Crystal  System  Theory  Remark  Result
bare β-Si₃N₄ (0001) surface  Cl atom (in Cl4Si2; bonded to Si, and to Si of the surface; Cl-Si 2.41 Å, Cl-surface Si 2.15 Å; one of 2 alike) of reacted Si2Cl6 (split into Cl4Si2 (on N and Si) and 2 × Cl (on Si)), adsorbed at a surface density of 0.67 × 10¹⁴ per cm²  PBEsol ΔSCF on r2SCAN+rVV10 geometries  its lab check passed, but had no case like this; the surface is metastable, as it has a lower form; other products may be lower  core-level Cl 2p3/2 binding energy (from the vacuum level of the adsorbate-free surface, calibrated to one measured line) 205.56 eV
uncovered (0001) face of cobalt  Cl atom (bonded to Ta, and to Co of the surface; one of 2 alike) of intact adsorbed TaCl5, adsorbed at a surface density of 1.19 × 10¹⁴ per cm²  r2SCAN ΔSCF on r2SCAN+rVV10 geometries  its lab check passed, but had no case like this  core-level Cl 2p3/2 binding energy (from the Fermi level, calibrated to one measured line) 198.77 eV